formula; symmetry; system; method; remark; result
HfZr₂SSe₅; #8; -; r2SCAN+D3(BJ); -; average volume per atom 25 Å3/atom
ordered CdS₀.₅Se₀.₂₅Te₀.₂₅; #8; -; MACE-MPA-0 (machine-learned potential); without LO-TO splitting; ω_max(Γ) 246 1/cm
ZrPt3Si2; P6/mmm; on the lattice of ZrCo3Si2; AM05; -; DOS near EF (about ±0.2 eV) 0.367 states/eV per atom
BaZnS₂; #166; -; PBEsol; -; compression modulus 29 GPa
Ti3GaN; P4/mbm; -; PET-OMat-S (machine-learned potential); -; compression modulus 156 GPa
TiBiS₂; #187; +1.8% [112̄0]/[0001] shear strain; r²SCAN; -; "DOS near EF (about ±0.2 eV) 0.279 states/eV per atom; electron spin polarization in an energy window around EF 4.24 %; largest local spin magnetic moment μ_spin 0.695 μB; energy difference ΔE with respect to the unstrained lattice 0.168 meV atom⁻¹; shear stress 0.137 GPa"
TaW₄Ru; #35; -; PBEsol; -; average volume per atom 16 Å3/atom
InAl₂NP₂; #44; (001) biaxial strain, ε = +1.5%; PET-OMat-S (machine-learned potential); -; "energy difference ΔE with respect to the unstrained lattice 3.094 meV atom⁻¹; ⟨σ∥⟩ (tension positive) 1.773 GPa"